1. GeSeS2 (P-1): DFT (r2SCAN) ΔE_f -0.24 eV per atom